Compound  System  Theory  Remark  Result
amorphous TiO2 with 4.1×10¹⁴ OH/cm²  reaction O-[C3H9Si]* + Hf(NMe2)4 → O-Hf(NMe2)3* + [C3H9Si]NMe2 (Hf(NMe2)4 = tetrakis(dimethylamido)hafnium) at a full inhibitor layer of (dimethylamino)trimethylsilane (bound by SiMe3(NMe2) + H* → SiC3H9* + C2H7N; 3.4 per nm²), less one molecule per cell,, 1.46 nm² of surface per supercell  optB88-vdW//r²SCAN+rVV10  not checked against measurements; one patch of a glass that a learned potential made  reaction energy from the separated reactants to the adsorbed products -0.62 eV; ΔE_rxn (separated reactants → separated products) -0.47 eV
clean Si(001)-(2×1) apart from the reaction site  reaction Si2H5* → SiH2* + SiH3* (decomposition of an adsorbed fragment; the group's SiH3 moves to a surface Si atom that is three or more bonds from its site, and its Si atom bonds to a surface Si atom that is two bonds from its site) at the two atoms of one dimer (Si-Si2H5 and Si-H), slab model with a 2.36 nm² lateral cell  HSE06-D3(BJ)//r²SCAN+rVV10  not checked against measurements  E_rxn to the product, at the best site located -0.89 eV
loss of one H atom from adsorbed SiH3Cl to the surface, forming SiH2Cl* and H*, on Si-terminated NiSi2(111)  -  RPBE//rev-vdW-DF2  not checked against measurements  energy change of the surface reaction, each species adsorbed on its own -0.64 eV
α-cristobalite SiO2(101) with single silanols (one OH per surface Si) at 4.9 per nm²  reaction La-O-H* + HfCl4 → La-O-HfCl3* + HCl (next cycle's ligand exchange; following O-H* + LaCp3 → O-La(C5H5)2* + CpH and then O-La(C5H5)2* + H2O → O-La(C5H5)(OH)* + CpH and then O-La(C5H5)(OH)* + H2O → O-La(OH)2* + CpH; the grafted La is bonded to two O and two OH of the surface), slab model with a 1.63 nm² lateral cell  HSE06-D3(BJ)//r²SCAN+rVV10  not checked against measurements; other bonds change too; the reference surface relaxed to a lower form  ΔE_rxn from the separated reactants to the separated products -0.29 eV; energy of reaction from isolated reactants to adsorbed products, before any product desorbs -0.67 eV; energy cost of desorbing the gaseous product from the surface 0.38 eV